15R-ZnS, under biaxial strain of +3% in the (0001) plane | LDA | hole effective mass (harmonic mean over directions) 0.386 m_0 | strain energy per atom 16.63 meV/atom | mean in-plane stress (negative in compression) 4.499 GPa [lab value: unstrained ZnS (phase not stated): hole mass = 0.57 m_e (weighted average)]
PdNiInSn in P4mm | r²SCAN | lattice parameter along the a axis 3.601 angstrom | unit cell dimension c 5.457 angstrom | mass per unit volume 9.354 g/cm^3 | average nearest-neighbor distance ⟨dNN⟩ 2.645 angstrom | minimum first-shell distance around Pd 2.613 angstrom | maximum distance from Pd to its first-shell neighbors 3.061 angstrom
CsKGe₂As₂ in P3m1 | PET-OMat-S+D3(BJ) (machine-learned potential) | average volume per atom 28.7 Å³/atom
Y5N in R-3m | SevenNet-l3i5 (machine-learned potential) | isotropic shear modulus μ (Hill approximation) 14.75 GPa | Hill Young's modulus EH 40.51 GPa | C11 84.87 GPa | C12 42.18 GPa | C13 36.50 GPa | C33 80.86 GPa
Pt₃Pd₂In in Fddd, under biaxial strain of -2% in the (001) plane | GGA-PBEsol | density of electronic states g(E) within roughly 0.4 eV on either side of the Fermi level 0.839 states/eV per atom | mean in-plane stress (negative in compression) -5.726 GPa
C₁₀H₆O₆ in C2/c | rVV10 (remark: without LO-TO splitting) | maximum zone-center phonon frequency (no LO-TO splitting) 3213 1/cm
MgMnW2O8 in P2, spins 120° spiral | HSE | calculated band gap 2.75 eV
Cs2SnI6 in Fm-3m | HSE | calculated direct gap Eg,dir 0.962 eV
Mg₂ZrMnN₄ in P2/m | MS-PBEl | total magnetic moment per atom 0.38 μB per atom
In₂CF₂ in P3̄m1 | GGA-PBEsol | mass per unit volume 7.093 g/cm^3 | average nearest-neighbor distance ⟨dNN⟩ 2.349 angstrom | lattice parameter along the a axis 3.561 angstrom | unit cell dimension c 5.963 angstrom | mean distance d_avg of the 7 nearest atoms from the In site 2.374 angstrom
Ba3NiNb2O9 in P-3m1, -0.75% uniaxial strain along [11-20] | r²SCAN (remark: doubtful) | effective mass of electrons 1.16 m_0
HgGeTe in P3m1 | r2SCAN+rVV10 | lattice parameter along the a axis 4.135 angstrom | mass per unit volume 8.204 g/cm^3 | average nearest-neighbor distance ⟨dNN⟩ 2.865 angstrom
Y₂CuZn₄Ga₃ in P4̄m2 | PET-OMat-S (machine-learned potential) | ΔHf -0.40 eV per atom
MgSn₂Bi₂ in R3̄m | GGA-PBEsol | density of electronic states g(E) within roughly 0.2 eV on either side of the Fermi level 0.357 states/eV per atom | isotropic shear modulus μ (Hill approximation) 19.14 GPa | Hill Young's modulus EH 50.07 GPa | C11 74.14 GPa | C12 30.84 GPa | C13 33.68 GPa
ZrV₂SiC₄ in P3m1, at the lattice parameters of ZrMo₂SiC₄ | optB88-vdW | density of electronic states g(E) within roughly 0.2 eV on either side of the Fermi level 0.622 states/eV per atom | degree of spin polarisation around EF 38.21 % | maximum local spin moment 0.691 μB
Ag2CuAu9 in C2/m, -0.75% biaxial strain in the (100) plane | r²SCAN | average volume per atom 16.9 Å³/atom
LuAlB₂O₆ in R3̄ | LDA (remark: doubtful: it includes the strain energy of another functional's geometry) | ΔHf -3.23 eV per atom
Cu₃AuSn₆ in R3̄m, -3% [0001] uniaxial strain, lateral dimensions fixed | r²SCAN | density of electronic states g(E) within roughly 0.2 eV on either side of the Fermi level 0.364 states/eV per atom | strain energy per atom 8.112 meV/atom | tension-positive uniaxial stress -4.115 GPa
Pd₃InSn₂ in P6̄m2 | PET-OMat-S (machine-learned potential) | ΔHf -0.46 eV per atom
fluorite-type PtSn₂, under biaxial strain of -1.5% in the (111) plane | HSE | density of electronic states g(E) within roughly 0.2 eV on either side of the Fermi level 0.276 states/eV per atom | average vF 10.18 10⁵ m/s | strain energy per atom 4.450 meV/atom | mean in-plane stress (negative in compression) -2.032 GPa
K₂PtF₆ in P3̄m1 | GW (G₀W₀@PBE) | calculated direct gap Eg,dir 6.598 eV
Pd₃Au₂Ga₂ in C2/m, -3% strain applied along the [001] axis | r²SCAN (remark: doubtful: the cells may differ in a second way, such as a distortion that only some of them made, so their differences needn't come from the stated change) | mean lateral strain ε_lat 1.784 %
Co4AsP3Te4 in Cm | PET-MAD-S 1.6 (machine-learned potential) | average volume per atom 17.4 Å³/atom
Ir₇RhNi₂ in P3m1 | WC | density of electronic states g(E) within roughly 0.2 eV on either side of the Fermi level 1.373 states/eV per atom